Calculated properties

Task: estimate the rev-vdW-DF2 result for the band of the skeletal bend at C bonded to O, Ru and W (mixed with the skeletal bend at W bonded to four C and four Ru; the lower in wavenumber of 2 such; one mode per cell) at the reacting site after the step W(CO)5* → W(CO)4* + CO* (earlier: W(CO)6 dissociates at its bond to CO) on pristine Ru(0001) slab (1.0 nm² supercell) (remark: not checked against measurements; the product may have lower forms).
Answer: infrared intensity per cell for polarization perpendicular to the surface 0.1 km/mol

Task: estimate the PBEsol result for the band of the Si-O stretch of OH bonded to Si (mixed with the motion of the slab's own bonds; Si-O stretch of O bonded to Mo and Si; the lower in wavenumber of 2 such; 5 modes per cell) at the reacting site after the step O-H* + O-MoCl4* → (O)2MoCl3* + HCl (earlier: MoCl5 binds at O-H and loses Cl as HCl) on a-SiO2 (4.1 OH/nm²) (1.5 nm² supercell) (remark: not checked against measurements; one small patch, and a learned potential made the glass; another conformer than in r2SCAN+rVV10; the product may have lower forms).
Answer: infrared intensity per cell for polarization perpendicular to the surface 48 km/mol

Q: What does r2SCAN+rVV10 give for the band of the rock of CH3 bonded to C (mixed with the wag of CH2 bonded to C and Zn; the 2nd highest in wavenumber of 3 such; one mode per cell) at the reacting site before the step ZnEt* → Zn* + Et* (earlier: ZnEt2 dissociates at its bond to Et) on pristine Ir(111) slab (1.0 nm² supercell) (remark: not checked against measurements; noisy force constants)?
A: The infrared intensity per cell for polarization perpendicular to the surface is 49 km/mol.

Q: What does PBEsol give for the band of the bend of GeH bonded to three Ge (8 modes per cell) at the reacting site after the step S-H* + HfCl4 → S-HfCl3* + HCl on dimerized Ge(100)-(2×1) slab with one Ge–SH and one Ge–H bond per dimer (all Ge–SH on the same side of the row) (1.3 nm² supercell) (remark: not checked against measurements; the product may have lower forms; rough, from few k-points)?
A: The IR intensity per cell summed over both in-plane directions is 4200 km/mol.

Q: What does PBEsol give for the band of the bend of CH bonded to two C and Hf (mixed with the C-C stretch of CH bonded to two C and Hf; C-C stretch of CH3 bonded to C; the highest in wavenumber of 5 such; one mode per cell) at the reacting site after the step N-H* + Hf(MeCp)2Me(OMe) → N-Hf(MeCp)2(OMe)* + CH4 on β-Si3N4(0001) with 6.0 NH2/nm² and 6.0 NH/nm² (1.5 nm² supercell) (remark: not checked against measurements; the product may have lower forms; rough, from few k-points)?
A: The IR intensity per cell summed over both in-plane directions is 16 km/mol.

Task: estimate the PBEsol result for the band of the symmetric C-H stretch of CH3 bonded to N (2 modes per cell) at the reacting site before the step O-H* + O-SiMe2(NMe2)* → (O)2SiMe2* + HNMe2 (earlier: SiMe2(NMe2)2 binds at O-H and loses NMe2 as HNMe2) on amorphous InGaZnO4 with 6.9 OH per nm² (1.2 nm² cell) (remark: not checked against measurements; one small patch, and a learned potential made the glass; rough, from few k-points).
Answer: IR intensity per cell summed over both in-plane directions 64 km/mol

Task: estimate the rev-vdW-DF2 result for the band of the Hf-O stretch of OH bonded to two Hf (the higher in wavenumber of 2 such; 2 modes per cell) at the reacting site after the step O-HfCl3* + H2O → O-HfCl2(OH)* + HCl (earlier: HfCl4 binds at O-H and loses Cl as HCl) on amorphous HfO2 with 6.7 OH per nm² (1.2 nm² cell) (remark: not checked against measurements; one small patch, and a learned potential made the glass; the product may have lower forms; less sure, as it couples to atoms that were held).
Answer: infrared intensity per cell for polarization perpendicular to the surface 20 km/mol

Q: What does PBEsol give for the band of the O-H stretch of OH bonded to Al (one mode per cell) at the reacting site before the step O-H* + SiMe3(NMe2) → O-SiMe3* + HNMe2 on hydroxylated α-Al2O3(1-102) surface with 4.1 terminal and 4.1 bridging OH groups per nm² (1.2 nm² supercell) (remark: not checked against measurements; rough, from few k-points)?
A: The IR intensity per cell summed over both in-plane directions is 6.9 km/mol.

Task: estimate the r2SCAN+rVV10 result for the band of the skeletal bend at N bonded to two C and two Mo (the higher in wavenumber of 2 such; one mode per cell) at the reacting site after the step NMe2* → MeN=CH2* + H* (earlier: NMe2 is adsorbed alone) on pristine Mo(110) slab (1.1 nm² supercell) (remark: not checked against measurements; the product may have lower forms).
Answer: infrared intensity per cell for polarization perpendicular to the surface 0.0 km/mol

Task: estimate the PBEsol result for the band of the symmetric B-Cl stretch of Cl bonded to B (mixed with the motion of the slab's own bonds; Si-B stretch of B bonded to two Cl and Si; the lower in wavenumber of 2 such; one mode per cell) at the reacting site after the step BCl3(g) → BCl2* + Cl* (at two bonded surface atoms (bare Si and bare Si)) on H-terminated Si(110) (apart from the reaction site) (1.3 nm² supercell) (remark: not checked against measurements; the product may have lower forms; less sure, as it couples to atoms that were held; rough, from few k-points).
Answer: IR intensity per cell summed over both in-plane directions 0.6 km/mol